DFT results

compound & method & remark & result \\
\hline
amorphous La-Hf-Al-O (cation ratio La:Hf:Al = 54:28:18) & r2SCAN with HSE06's shift & a learned potential made the glass & theoretical Tauc optical gap 5.49 eV; n(633 nm) 2.020 \\
amorphous La60Si40 oxide & DFT (r2SCAN) & a learned potential made the glass & static dielectric constant ε_0 16.6 \\
amorphous Hf-Ta-Al-O (cation ratio Hf:Ta:Al = 65:20:15) & r2SCAN with HSE06's shift & a learned potential made the glass & theoretical Tauc optical gap 5.03 eV; n(633 nm) 2.053 \\
amorphous IGTO (Sn:In:Ga = 38:35:27) & r2SCAN with HSE06's shift & a learned potential made the glass & n(633 nm) 2.064 \\
amorphous antimony-tellurium (37 at.% Sb and 63 at.% Te) & r2SCAN with HSE06's shift & a learned potential made the glass; this method failed a lab check: Tauc gap, between like materials & theoretical Tauc optical gap 0.666 eV \\
amorphous Si-B-Li-O (cation ratio Si:B:Li = 67:17:16) & DFT (r2SCAN) & a learned potential made the glass & static dielectric constant ε_0 4.50 \\
amorphous Hf-Sc-O (cation ratio Hf:Sc = 73:27) & r2SCAN with HSE06's shift & a learned potential made the glass & theoretical Tauc optical gap 5.48 eV; n(633 nm) 2.080 \\
amorphous iron-cobalt-niobium-boron (52 at.% Fe, 13 at.% Co, 11 at.% Nb and 24 at.% B) & DFT (r2SCAN) & a learned potential made the glass & mass density (ρ) 7.572 g/cm³; CN_avg 12.0; mean bond length 2.496 Å; per-atom formation energy -0.0205 eV per atom \\
amorphous germanium-tellurium-selenium-sulfur (27 at.% Ge, 24 at.% Te, 39 at.% Se and 10 at.% S) & r2SCAN+rVV10 & a learned potential made the glass & mass density (ρ) 4.397 g/cm³; Young's modulus (Y) 17.5 GPa; CN_avg 2.56; mean bond length 2.441 Å; per-atom formation energy -0.131 eV per atom \\
amorphous Ti57Nb43 oxide & DFT (r2SCAN) & a learned potential made the glass & static dielectric constant ε_0 27.5 \\
amorphous Ge50Si17Se33 & r2SCAN+rVV10 & a learned potential made the glass & mass density (ρ) 4.493 g/cm³; Young's modulus (Y) 52.3 GPa; CN_avg 3.33; mean bond length 2.429 Å; per-atom formation energy -0.0385 eV per atom \\
amorphous Hf-La-Ti-O (cation ratio Hf:La:Ti = 62:30:8) & r2SCAN+rVV10 & a learned potential made the glass & mass density (ρ) 7.952 g/cm³; Young's modulus (Y) 118 GPa; average cation CN 6.45; mean bond length 2.219 Å; per-atom formation energy -3.73 eV per atom \\
amorphous Si73P27 oxide & DFT (r2SCAN) & a learned potential made the glass & static dielectric constant ε_0 4.23 \\
amorphous Hf-Al-O (cation ratio Hf:Al = 70:30) & r2SCAN+rVV10 & a learned potential made the glass & mass density (ρ) 8.041 g/cm³; Young's modulus (Y) 161 GPa; average cation CN 5.87; mean bond length 2.035 Å; per-atom formation energy -3.59 eV per atom \\
amorphous Si₂₅.₃La₁₄.₁Al₂.₁O₂₅.₇N₃₂.₈ & DFT (r2SCAN) & a learned potential made the glass & static dielectric constant ε_0 14.2 \\
amorphous Zn56Mg26Si18 oxide & r2SCAN with HSE06's shift & a learned potential made the glass & n(633 nm) 1.817 \\